crystal & symmetry & case & method & remark & result \\
\hline
O1 S1 Sb2 Se1 & C2/m, monoclinic & - & DFT (PBEsol) & - & hole mass (harmonic mean over directions) 0.435 m_e \\
trigonal HfPt$_{2}$O$_{6}$ & P$\bar{3}$1m & - & DFT (r2SCAN) & doubtful & hole mass (harmonic mean over directions) 2.168 m_e \\
hexagonal ScAuO$_{2}$ & P6$_{3}$/mmc & -0.5% biaxial strain in the (0001) plane & AM05 & - & hole mass (harmonic mean over directions) 0.611 m_e \\
rhombohedral MgGeN$_{2}$ (magnesium germanium nitride) & R$\bar{3}$m & - & DFT (r2SCAN) & - & hole mass (harmonic mean over directions) 0.685 m_e \\
SrLuAgS3 & Cmcm & - & hybrid DFT (HSE06) & - & hole mass (harmonic mean over directions) 0.584 m_e; highest zone-centre vibration of the computed cell 302.0 cm⁻¹ \\
Fr2Ga2As2O & C2/m & - & BEEF-vdW & - & hole mass (harmonic mean over directions) 1.659 m_e \\
monoclinic HgSn$_{2}$ZnS$_{4}$ & C2/m & - & DFT (PBEsol) & doubtful: the gap is so narrow that the bands may be inverted & hole mass (harmonic mean over directions) 0.287 m_e \\
InGa4P5 & I-4m2 & - & DFT (r2SCAN) & - & hole mass (harmonic mean over directions) 0.236 m_e \\
trigonal ZrW$_{2}$O$_{8}$ (zirconium tungstate) & P$\bar{3}$m1 & - & r²SCAN+rVV10 & doubtful: it relaxed to a cell whose proportions differ from the given one's by over 8% & hole mass (harmonic mean over directions) 2.611 m_e \\
trigonal BaAg$_{2}$SeTe & P3m1 & - & DFT (PBEsol) & - & hole mass (harmonic mean over directions) 0.182 m_e \\
orthorhombic Al$_{6}$NP$_{5}$ & Pmm2 & - & DFT-LDA & - & hole mass (harmonic mean over directions) 0.415 m_e \\
monoclinic NaY$_{2}$AgSe$_{4}$ & P2/m & - & DFT-LDA & doubtful & hole mass (harmonic mean over directions) 0.376 m_e \\
BeHgS3Te2Zn3 & Cm, #8 & - & DFT (r2SCAN) & - & hole mass (harmonic mean over directions) 0.412 m_e \\
Tl2In3Br3I2 & C2/m & - & DFT (PBEsol) & - & hole mass (harmonic mean over directions) 0.293 m_e; shear modulus (Hill average) 5.32 GPa; Young's modulus (Hill average) 14.39 GPa; highest zone-centre vibration of the computed cell 95.39 cm⁻¹; energy of mixing from Tl5Br3I2 and In5Br3I2 in the C2/m structure 1.116 meV/atom; Poisson's ratio (Hill average) 0.353 \\
monoclinic KNa$_{2}$H$_{3}$F$_{6}$ & C2/m & - & DFT (PBEsol) & doubtful & hole mass (harmonic mean over directions) 5.169 m_e \\
tetragonal Ca$_{5}$Bi$_{2}$O$_{2}$ & P4/mmm & - & MS1 & - & hole mass (harmonic mean over directions) 0.206 m_e \\
tetragonal ordered Cd$_{0.8}$Zn$_{0.2}$Se & I$\bar{4}$m2 & - & N12 & - & hole mass (harmonic mean over directions) 0.175 m_e \\
cubic TiSiO$_{4}$ (titanium orthosilicate) & F$\bar{4}$3m & - & mBEEF & doubtful & hole mass (harmonic mean over directions) 1.706 m_e \\
cubic KLiSO$_{4}$ (lithium potassium sulfate) & F$\bar{4}$3m & - & DFT (r2SCAN) & doubtful & hole mass (harmonic mean over directions) 2.535 m_e \\
monoclinic MgBeSe$_{2}$ & Cm & - & DFT (r2SCAN) & - & hole mass (harmonic mean over directions) 0.517 m_e; shear modulus (Hill average) 29.54 GPa; Young's modulus (Hill average) 76.63 GPa; Poisson's ratio (Hill average) 0.297; longitudinal speed of sound in a polycrystal 5.248 km/s \\
orthorhombic InGa$_{2}$Al$_{2}$N$_{5}$ & Imm2 & - & SG4 & doubtful & hole mass (harmonic mean over directions) 0.522 m_e \\
trigonal InGa$_{5}$P$_{3}$As$_{3}$ & P3m1 & - & DFT (r2SCAN) & - & hole mass (harmonic mean over directions) 0.238 m_e \\
rhombohedral CdSnO$_{3}$ (cadmium metastannate) & R3c & - & SCAN & - & hole mass (harmonic mean over directions) 2.136 m_e \\
tetragonal Ba$_{2}$ZrPbO$_{6}$ & I4/m & - & mBEEF & doubtful & hole mass (harmonic mean over directions) 2.564 m_e \\